Crystal & System & Method & Remark & O K-edge absorption onset at a cross section of 0.25 Mb [eV] & Absorption-weighted mean photon energy ⟨E⟩ at the O K edge from 528 to 548 eV [eV] & Position of the 1st of 3 absorption peaks at the O K edge [eV] & O K-edge NEXAFS peak energy (2nd peak out of 3) [eV] & O K-edge absorption peak energy (3rd of 3 peaks) [eV] \\
\hline
amorphous InGaZnO4 of low density (5.53 g/cm³) & O atom (neighbours Zn at 2.00 Å (which has 4 O), Zn at 2.00 Å (4 O), Zn at 2.06 Å (4 O), Zn at 2.15 Å (4 O), Zn at 2.31 Å (4 O)), defect-free, quenched sample 4, 1 eV broadening, energy scale calibrated to ZnO's measured peak & LAK with a full core hole on r2SCAN geometries & such values missed their lab check; a learned potential made the glass & 532.14 & 538.27 & 534.0 & 536.3 & 538.5 \\